{"compound": "a-InGaZnO4 at a low density of 5.24 g/cm³", "system": "O atom (bonded to 2 In and 2 Zn; 3.57 Å from the defect) at an O vacancy holding one H (charge -1; as H on metal; the missing O was bonded to 2 In, 1 Ga and 1 Zn; nearest metals Zn at 1.8 Å, Ga at 1.9 Å, In at 2.0 Å, In at 2.6 Å and In at 3.8 Å)", "method": "LAK on r²SCAN geometries", "remark": "such values missed their lab check; a learned potential made the glass; it may ionize in a larger cell; metals trap two of the electrons, and in HSE06 such forms are almost never as stable as charge +1", "C_Q (e²qQ/h) of ¹⁷O [MHz]": 0.97}